First-principles data

| Formula | Case | Theory | Core-level Cl 2p3/2 binding energy (from the vacuum level, calibrated to one measured line) [eV] | Core-level Cl 2p3/2 binding-energy shift (relative to Cl bonded to H in gaseous HCl) [eV] | Initial-state part of the Cl 2p3/2 shift (relative to Cl bonded to H in gaseous HCl) [eV] | Final-state (screening) part of the Cl 2p3/2 shift (relative to Cl bonded to H in gaseous HCl) [eV] |
|---|---|---|---|---|---|---|
| gaseous dichlorosilane (SiH2Cl2) | Cl atom (bonded to Si; one of 2 alike), one molecule in free space | r²SCAN ΔSCF on r²SCAN+rVV10 geometries | 206.45 | -0.94 | 0.01 | -0.95 |